First-principles data

Ag<sub>2</sub>ClF<sub>2</sub> in Fddd, substitutional bromine on the chlorine site (Br<sub>Cl</sub>), 1/6 substitution | SevenNet-l3i5 (machine-learned potential) | substitution energy E<sub>sub</sub> 0.03 eV
La-Cu-In compound LaCu<sub>10</sub>In in Pmmm, substitutional platinum on the copper site (Pt<sub>Cu</sub>) (site 3 of 5), 1/20 substitution | PBEsol | substitution energy E<sub>sub</sub> -0.88 eV